PBEsol run on FeCo2Mg4 (I4/mmm, #139), on the lattice of FeCo2Al4 finished: theoretical band gap = 0.0 eV